Calculated properties

monoclinic Ti<sub>3</sub>CO<sub>3</sub> (space group P2<sub>1</sub>/m) / r2SCAN meta-GGA (remark: metallic, and in good metals electrons carry most of the heat) / B/G 1.47 / longitudinal sound velocity 8.38 km s⁻¹ / v<sub>t</sub> 5.00 km s⁻¹ / mean sound speed 5.53 km s⁻¹ / Θ<sub>D</sub> 749 K / minimal lattice thermal conductivity (k<sub>min</sub>) 2.1 W/m·K
monoclinic Ir<sub>3</sub>Te<sub>4</sub>S<sub>2</sub> (space group C2/m) / r2SCAN meta-GGA (remark: metallic, and in good metals electrons carry most of the heat) / B/G 1.79 / longitudinal sound velocity 4.34 km s⁻¹ / v<sub>t</sub> 2.45 km s⁻¹ / mean sound speed 2.73 km s⁻¹ / Θ<sub>D</sub> 292 K / minimal lattice thermal conductivity (k<sub>min</sub>) 0.66 W/m·K